{"formula": "Si segregated at the Σ9 (221)[1-10] symmetric tilt grain boundary in fcc Rh", "case": "one solute atom per 0.87 nm²", "xc": "r2SCAN", "remark": "not checked against measurements; the host has moments that may be an artifact", "surface segregation energy from a substitutional site in bulk Rh, solute at its most stable site on either fracture surface (negative if bound) [eV]": -0.97}
{"formula": "Ru at the Rh(111)/TiN(111) coincidence interface with Ti-terminated TiN", "case": "one solute atom per 1.00 nm², matched at 16:13 surface cells, rotated by 13.9°, TiN strained by -0.4% and -0.4%", "xc": "r2SCAN", "remark": "not checked against measurements; an idealized interface, with no sites tried inside the TiN; the conductor would break within itself first", "free-surface segregation energy of a substitutional solute in rhodium, segregated to the Rh fracture surface (negative if bound) [eV]": -0.11}
{"formula": "Cu at the metal/ceramic-type coincidence boundary joining Rh(111) to the Si-terminated (111) face of 3C-SiC", "case": "one solute atom per 0.75 nm², matched at 4:3 surface cells, rotated by 30°, SiC strained by 0.7% and 0.7%", "xc": "r2SCAN", "remark": "not checked against measurements; an idealized interface, with no sites tried inside the SiC; the conductor would break within itself first", "free-surface segregation energy of a substitutional solute in rhodium, segregated to the Rh fracture surface (negative if bound) [eV]": -0.38}
{"formula": "titanium at the coincidence-lattice interface of rhodium (111) with the (0001) face of β-phase Si3N4", "case": "one solute atom per 1.56 nm², matched at 25:3 surface cells, rotated by 30°, Si3N4 strained by 2% and 2%", "xc": "r2SCAN", "remark": "not checked against measurements; an idealized interface, with no sites tried inside the Si3N4; the host has moments that may be an artifact", "free-surface segregation energy of a substitutional solute in rhodium, segregated to the Rh fracture surface (negative if bound) [eV]": -0.45}
{"formula": "Si at the Rh(111)/TaN(0001) coincidence interface with N-terminated WC-type TaN", "case": "one solute atom per 1.00 nm², matched at 16:13 surface cells, rotated by 13.9°, TaN strained by 1.5% and 1.5%", "xc": "r2SCAN", "remark": "not checked against measurements; an idealized interface, with no sites tried inside the TaN; the host has moments that may be an artifact; the fracture surfaces are metastable", "E_seg^FS, solute from a bulk substitutional site in Rh to the TaN fracture surface (negative = binding) [eV]": -0.14}
{"formula": "Ti at the coincidence interface of Rh(111) with Al-terminated α-Al2O3(0001)", "case": "one solute atom per 0.75 nm², matched at 3:1 surface cells, rotated by 30°, Al2O3 strained by -2.2% and -2.2%", "xc": "r2SCAN", "remark": "not checked against measurements; an idealized interface, with no sites tried inside the Al2O3; the cell's two interfaces act on each other across the thin layer; the host has moments that may be an artifact", "free-surface segregation energy of a substitutional solute in rhodium, segregated to the Rh fracture surface (negative if bound) [eV]": -0.45}